Calculated properties

When the gas-phase dissociation ZrCp(OH)3⁻ → Zr(OH)3 + Cp⁻ is calculated with ωB97M-V//ωB97X-D3(BJ) (remark: not checked against measurements; the ion is at best metastable), the dissociation energy at 0 K is 1.69 eV.
We ran rev-vdW-DF2 on acac adsorbed on Al/Ni-terminated NiAl(110) precovered with 12.8 Al per nm² (0.94 nm² cell, acac: acetylacetonate) (remark: the surface itself rearranges) and found that its work function change on adsorption is -0.87 eV and its highest harmonic wavenumber of the adsorbate is 3059 cm-1.